First-principles data

According to r2SCAN, Pd on Ca's site in CaF2 (space group Fm-3m) (remark: this charge state isn't settled) has a distance from the Pd atom to its nearest neighbour, F (charge -2) of 2.40 Å, a displacement of the Pd atom from the lattice site (charge -2) of 0.88 Å, a distance from the Pd atom to its nearest neighbour, F (charge -3) of 2.53 Å, a displacement of the Pd atom from the lattice site (charge -3) of 1.15 Å, a distance from the Pd atom to its nearest neighbour, Ca (charge -4) of 2.77 Å and a displacement of the Pd atom from the lattice site (charge -4) of 1.24 Å.